Q: What does HSEsol give for the (110) ordered W0.5Mo0.5Si surface (P4mm) (film 11.2 angstroms in thickness)?
A: The work function is 4.6 eV.

Task: estimate the HISS result for the (110) Ga1 Hf5 Mn4 surface (P4/mmm) (film 6.7 angstroms in thickness).
Answer: magnetic moment 1.1 μB per atom

Q: What does r2SCAN meta-GGA give for the (110) Ag1 Ga1 Sr2 surface (P4/mmm) (film 8.1 angstroms in thickness) (remark: doubtful)?
A: The density of states within about 0.2 eV of the Fermi level is 0.917 states/eV per atom.

Task: estimate the HSE06+D3(BJ) result for a neutral Cu_{i} center in Br1 Cl2 I1 Nb1 (Immm) (30 atoms/cell).
Answer: calculated widest gap near the Fermi level 0.928 eV, calculated gap between filled and empty levels 0.660 eV, net spin moment of the cell 1 μB and largest spin moment on one atom 0.267 μB